Fr2TaOCl5(100) surface in I4mm, film thickness 10.6 Å | r2SCAN | surface energy per unit area 0.11 J m-2